Simulation summary

We ran EAM (force field) on intermetallic Fe4Co3Ni (P4/mmm) (+1.5% uniaxial strain along [110], other dimensions held) and found that its energy relative to the unstrained cell is 1.585 meV/atom and its uniaxial stress, positive in tension is 2.949 GPa.